First-principles data

| Compound | Symmetry | Case | Theory | Remark | Result | expt. |
|---|---|---|---|---|---|---|
| Ni | Fm-3m | - | PBEsol | - | electronic density of states near the Fermi level (within about 0.2 eV) 1.626 states/eV per atom; mean Fermi speed 2.901 10⁵ m/s; degree of spin polarisation around E_F -78.79 %; Hill-averaged shear modulus G_H 109.0 GPa; VRH Young's modulus 282.7 GPa; second-order elastic constant C11 320.6 GPa | shear modulus 80 GPa, Young's modulus 199.5 GPa (fcc), C11 250 GPa (298 K) |
| trigonal CoMnNi | P3m1 | same cell size and shape as CoPtNi | PBEsol | doubtful | electronic density of states near the Fermi level (within about 0.2 eV) 1.544 states/eV per atom; degree of spin polarisation around E_F -50.71 %; maximum local spin moment 2.911 μ_B | - |
| gallium(III) antimonide (GaSb) | - | 2D form, same cell size and shape as AlSb | LDA (VWN) | doubtful | electronic density of states near the Fermi level (within about 0.2 eV) 0.426 states/eV per atom | - |
| hexagonal ordered BaCuP0.5Sb0.5 | P-6m2 | +3% equibiaxial strain in (0001), other strain components zero | PBE+D4 | doubtful | electronic density of states near the Fermi level (within about 0.2 eV) 0.173 states/eV per atom | - |
| tetragonal CaRu2Ge2 | I4/mmm | - | PBE | - | electronic density of states near the Fermi level (within about 0.2 eV) 0.471 states/eV per atom | - |
| rhombohedral CuAuBr2 | R-3m | - | SCAN | - | electronic density of states near the Fermi level (within about 0.2 eV) 0.281 states/eV per atom; mean Fermi speed 2.620 10⁵ m/s | - |
| monoclinic ordered K0.5Na0.5Co2Se2 | C2/m | - | PBE | - | electronic density of states near the Fermi level (within about 0.2 eV) 0.792 states/eV per atom; degree of spin polarisation around E_F 29.57 %; maximum local spin moment 0.950 μ_B | - |
| PbHfNP | - | 2D form, in-plane ε_xx = ε_yy = -1.5% | LDA | - | electronic density of states near the Fermi level (within about 0.2 eV) 0.483 states/eV per atom | - |
| hexagonal V4P2O | P-6m2 | - | PBEsol | - | electronic density of states near the Fermi level (within about 0.2 eV) 1.160 states/eV per atom | - |
| orthorhombic WTiIr2Co4 | Amm2 | - | PBE | - | electronic density of states near the Fermi level (within about 0.2 eV) 0.756 states/eV per atom | - |
| orthorhombic Zr4CN3 | Cmmm | under uniaxial strain of +1% in the [001] direction | PBE | - | electronic density of states near the Fermi level (within about 0.2 eV) 0.293 states/eV per atom; ΔE vs. the undeformed cell 1.352 meV atom⁻¹; σ_uniaxial (tensile > 0) 3.638 GPa | - |
| orthorhombic trisodium antimonide (Na3Sb) | Pmm2 | - | r2SCAN | doubtful | electronic density of states near the Fermi level (within about 0.2 eV) 0.217 states/eV per atom; mean Fermi speed 7.014 10⁵ m/s | - |
| TaNbS8 | P422 | - | MS2 | - | electronic density of states near the Fermi level (within about 0.2 eV) 0.234 states/eV per atom | - |
| D022 niobium trialuminide | - | pressurized to 6 GPa | r2SCAN | - | electronic density of states near the Fermi level (within about 0.2 eV) 0.109 states/eV per atom | - |
| CuMnP | P4/nmm | -2.4% uniaxial strain along [100] | PBE | - | electronic density of states near the Fermi level (within about 0.2 eV) 0.313 states/eV per atom; maximum local spin moment 2.765 μ_B; ΔE vs. the undeformed cell 3.075 meV atom⁻¹; σ_uniaxial (tensile > 0) -3.052 GPa | - |
| trigonal NbRu3Al2 | P-3m1 | - | PBE | - | electronic density of states near the Fermi level (within about 0.2 eV) 0.459 states/eV per atom; ħω_p (directional average) 3.657 eV; ω_p (basal plane) 3.766 eV; bare c-axis plasma frequency ω_p,c 3.427 eV; mean ρ_0 × λ over crystal directions 15.82 10⁻¹⁶ Ω m²; basal-plane ρλ 15.07 10⁻¹⁶ Ω m² | - |
| cubic Li2AuSb | F-43m | same cell size and shape as Li2AgSb | r2SCAN | - | electronic density of states near the Fermi level (within about 0.2 eV) 0.055 states/eV per atom | - |
| tetragonal tin monophosphide (SnP) | I4mm | - | PBEsol+D3(BJ) | - | electronic density of states near the Fermi level (within about 0.2 eV) 0.259 states/eV per atom; mean Fermi speed 13.19 10⁵ m/s | - |
| tetragonal ordered Ta0.5Nb0.5C | P4/mmm | +1.5% equibiaxial strain in (110), other strain components zero | PBE | - | electronic density of states near the Fermi level (within about 0.2 eV) 0.339 states/eV per atom; mean Fermi speed 8.556 10⁵ m/s | - |
| tetragonal dihafnium nitride (Hf2N) | P4_2/mnm | +3.6% equibiaxial strain in (001), other strain components zero | PBEsol | - | electronic density of states near the Fermi level (within about 0.2 eV) 0.442 states/eV per atom; ΔE vs. the undeformed cell 54.87 meV atom⁻¹; average in-plane stress (tensile positive) 14.83 GPa | - |
| trigonal AgCuAl | P3m1 | - | LDA | - | electronic density of states near the Fermi level (within about 0.2 eV) 0.294 states/eV per atom; mean Fermi speed 9.395 10⁵ m/s | - |
| AgAlOSe | Pmm2 | at 2 GPa | LDA | - | electronic density of states near the Fermi level (within about 0.2 eV) 0.306 states/eV per atom; mean Fermi speed 5.032 10⁵ m/s | - |
| fcc lanthanum metal | - | - | optB88-vdW | - | electronic density of states near the Fermi level (within about 0.2 eV) 1.778 states/eV per atom; mean Fermi speed 4.402 10⁵ m/s; Hill-averaged shear modulus G_H 15.27 GPa; VRH Young's modulus 38.99 GPa; second-order elastic constant C11 40.57 GPa; second-order elastic constant C12 23.28 GPa | C11 34.5 GPa (fcc, single crystal, 298 K, metastable fcc phase), C12 20.4 GPa (fcc, single crystal, 298 K, metastable fcc phase); La (P63/mmc): Young's modulus 36.6 GPa (298 K); La (dhcp, P63/mmc): shear modulus 14.9 GPa |
| SrPtAs | P63/mmc | -3.6% uniaxial strain along [1-100], other dimensions held | PBE | - | electronic density of states near the Fermi level (within about 0.2 eV) 0.578 states/eV per atom; ΔE vs. the undeformed cell 16.02 meV atom⁻¹; σ_uniaxial (tensile > 0) -6.068 GPa | - |
| wolfram (W) | - | - | LDA | - | electronic density of states near the Fermi level (within about 0.2 eV) 0.467 states/eV per atom; mean Fermi speed 8.269 10⁵ m/s; Hill-averaged shear modulus G_H 159.9 GPa; VRH Young's modulus 413.9 GPa; second-order elastic constant C11 569.1 GPa; second-order elastic constant C12 219.0 GPa | shear modulus 153 GPa (bcc), Young's modulus 411 GPa (bcc), C11 533 GPa (bcc), C12 204.53 GPa (bcc, single crystal, 300 K) |
| monoclinic ZrCoGeSi | Pm | - | PW91 | - | electronic density of states near the Fermi level (within about 0.2 eV) 0.535 states/eV per atom | - |
| monoclinic ordered Sn0.375Ge0.625 | Pm | (001)-plane biaxial strain: +0.5% | r2SCAN | - | electronic density of states near the Fermi level (within about 0.2 eV) 0.086 states/eV per atom; ΔE vs. the undeformed cell 0.381 meV atom⁻¹; average in-plane stress (tensile positive) 0.588 GPa | - |
| rhombohedral TaCr3Si4 | R3 | under uniaxial strain of +1% in the [0001] direction | PBE | - | electronic density of states near the Fermi level (within about 0.2 eV) 0.879 states/eV per atom | - |
| HfSTe | - | 2D form, in-plane ε_xx = ε_yy = -1% | PBEsol | - | electronic density of states near the Fermi level (within about 0.2 eV) 0.266 states/eV per atom; ΔE vs. the undeformed cell 2.233 meV atom⁻¹; mean in-plane stress (σ_xx + σ_yy)/2 (negative in compression) -0.723 N/m | - |
| tetragonal BiCoS3 | P4mm | under uniaxial strain of +1% in the [001] direction | PBEsol | - | electronic density of states near the Fermi level (within about 0.2 eV) 0.775 states/eV per atom; ΔE vs. the undeformed cell 0.138 meV atom⁻¹; σ_uniaxial (tensile > 0) 0.324 GPa | - |
| cubic Ti2MnOs | Fm-3m | - | PBE | - | electronic density of states near the Fermi level (within about 0.2 eV) 0.652 states/eV per atom; mean Fermi speed 4.279 10⁵ m/s; degree of spin polarisation around E_F -33.93 %; maximum local spin moment 0.737 μ_B | - |
| HgSiBi2 | P3m1 | - | LDA | - | electronic density of states near the Fermi level (within about 0.2 eV) 0.508 states/eV per atom; mean Fermi speed 4.602 10⁵ m/s | - |